[r²SCAN] interstitial H in amorphous In-Ga-Zn oxide (In:Ga:Zn = 1:4:1), charge -1, with H bonded to Ga at 1.58 Å, and 2.51 Å from the nearest O (remark: a learned potential made the glass; this method's wavenumbers just missed their lab check): highest-frequency H vibrational mode (harmonic) = 1760 cm⁻¹, Bader charge of the hydrogen atom = -0.44 e
[rev-vdW-DF2] NH overlayer on ZrSi₂(021) (Si termination, c < a < b), 0.92 nm² cell (remark: not checked against measurements; the surface itself rearranges; may be far too high, as forms that rebuild the surface were set aside): E_form per adsorbate (mean, 15.3 nm⁻², reference states NH₃(g), H₂(g)) = -0.37 eV, E_form per adsorbate (mean, 16.4 nm⁻², reference states NH₃(g), H₂(g)) = -0.30 eV
[GGA-PBEsol] α-cristobalite SiO₂(101) surface with 4.9 single silanol groups per nm², band of the umbrella of CH3 bonded to N (mixed with the antisymmetric deformation of CH3 bonded to Si; 2 modes per cell) at the reacting site after the step O-H* + SiMe2(NMe2)2 → O-SiMe2(NMe2)* + HNMe2, 1.6 nm² cell (remark: not checked against measurements; the product may have lower forms): infrared intensity per cell for polarization perpendicular to the surface = 5.8 km/mol
[transition-state theory on ωB97M-V//r2SCAN+rVV10] amorphous Ta₂O₅ surface with an OH density of 4.7 nm⁻², reaction [C4H9O3P]H* + HfCl4 → [C4H9O3P]HfCl3* + HCl at a full inhibitor layer of butylphosphonic acid (bound by BuPO3H2 + OH* → PC4H10O3* + H2O; 4.7 per nm²), 1.27 nm² cell, gas at 10 Pa (remark: not checked against measurements; one patch of a glass that a learned potential made; the slab has a lower form; with estimated vibrations): Arrhenius activation energy for reaction from the adsorbed state (250 °C) = 0.59 eV, log10[k(250 °C)/s⁻¹] for the adsorbed precursor state reacting = 5.7, log10 of the reactive uptake coefficient at 250 °C = -6.4
[scalar-relativistic Hartree-Fock] isolated neutral C–Ag diatomic system, lowest electronic state found, classical scattering by the repulsive part of the potential, by centre-of-mass energy (remark: not checked against measurements): σ_m at 100 eV = 2.46 Å², σ_m at 300 eV = 1.47 Å², σ_m at 1000 eV = 0.721 Å², σ_m at 3000 eV = 0.315 Å²
[HISS] monoclinic HfO2 in P21/c, As on O's site, on the O site with 3 Hf neighbours at a mean 2.08 Å, net spin 0 μB at charge +5 and 1 μB at charge +4, in a metastable form at charge +4 (remark: it has rearranged away from the named sites; one charge is never the lowest (negative U); such values missed their lab check): vertical luminescence energy for conduction-band electron capture, initial defect charge +5 = 1.98 eV, E_abs for electron photoemission to the conduction band from q = +4 (vertical) = 5.72 eV
[RPBE//r2SCAN+rVV10] bare Ru(10-10), etch step CCl4(g) → CCl (on 3 Ru) + 3 Cl (each on 2 Ru) (CCl4 breaking its C-Cl bond), 0.92 nm² cell (remark: not checked against measurements; its electronic state is in doubt; r2SCAN+rVV10's magnetism here may be an artefact): binding energy of the reactant on the surface before reaction (negative if bound) = -0.25 eV, energy of the product relative to the separated reactants = -6.42 eV
[DFT-LDA] Hf₀.₅Zr₀.₅O₂:Ce (Pca2₁, Ce on 6.25% of cation sites), (111) film at +1% biaxial strain, one quasi-random Hf15Zr15Ce2O64 cell, lowest unconstrained path found for polarization reversal in 32 formula units (remark: not checked against measurements; its saddle is one of uniform reversal): polarization switching barrier = 37.4 meV per formula unit